Simulation summary

[PBEsol] CsMg2Cl5 [C2, #5]: shear modulus (Hill average) = 3.05 GPa, Young's modulus (Hill average) = 7.78 GPa, highest zone-centre vibration of the computed cell = 420.0 cm⁻¹, Poisson's ratio (Hill average) = 0.277, longitudinal speed of sound in a polycrystal = 2.052 km/s, transverse speed of sound in a polycrystal = 1.140 km/s
[PET-OMAD-S (machine-learned potential)] SrSc2ZrO6 [P-3m1, #164]: shear modulus (Hill average) = 52.31 GPa, Young's modulus (Hill average) = 140.1 GPa, elastic constant C11 = 204.5 GPa, elastic constant C12 = 103.3 GPa, elastic constant C13 = 111.3 GPa, elastic constant C33 = 248.6 GPa